Q: What does r2SCAN+rVV10 give for Ba2InAsSe5 in Cmc21?
A: The electron mass (along a) is 0.24 m_e, the electron mass (along c) is 2.7 m_e and the electron mass (along b) is 5.5 m_e.

Task: estimate the HSE06 hybrid DFT result for LiTaTe₃O₁₂ in #1.
Answer: computed band gap with spin-orbit coupling 3.50 eV

Q: What does r2SCAN+U+rVV10 give for V3SIBr6 in Cm?
A: The energy above hull is 42 meV/atom, the density is 4.47 g/cm³ and the formation energy with spin-orbit coupling is -0.942 eV/atom.

Q: What does r2SCAN+rVV10 give for C15H26O3S in P1?
A: The energy above hull is 114 meV/atom, the cohesive energy is 4.42 eV/atom and the density is 1.34 g/cm³.